| Crystal | Space group | Case | Functional | Remark | Result |
|---|---|---|---|---|---|
| monoclinic ZrO2 | No. 14 | vanadium replacing Zr, net spin 1 μB at charge +2 and 0 μB at charge +1 | HSE06 | the same atoms are lower as another defect; such energies were too low in their lab check | vertical PL energy, conduction band electron captured by the defect at q = +2 3.60 eV |
| clean Ru(0001) | - | band of the bend of CH bonded to two C and Ru (mixed with the C-C stretch of CH bonded to two C and Ru; C-C stretch of CH bonded to two C; the 4th highest in wavenumber of 6 such; 2 modes per cell) at the reacting site before the step C5H5* + H* → CpH (earlier: CpH dissociates at a bond to H), 1.0 nm² cell | r2SCAN+rVV10 | not checked against measurements | IR intensity per cell with the field normal to the surface 0.0 km/mol |
| Hf0.5Zr0.5O2:Ce (12.5 cat%) in the monoclinic P21/c phase | - | clamped to the polar phase's (111) plane at +2% biaxial strain, in its own lowest orientation, one quasi-random Hf14Zr14Ce4O64 cell | r2SCAN+rVV10 | not checked against measurements | film energy relative to the polar orthorhombic phase (Pca2_1) film 4.7 meV per formula unit |
| the reaction HfCpNCl* → HfCpCl* + N* on Hf/N-terminated HfN(100) | - | - | rev-vdW-DF2 | - | TS Hf···N distance (bond cleavage) 3.10 Å; modulus of the imaginary harmonic frequency of the transition structure on a rigid slab 73 cm^-1; transition-state net Bader charge of the adsorbate -1.29 e; change in forward activation energy on including zero-point energy -0.03 eV |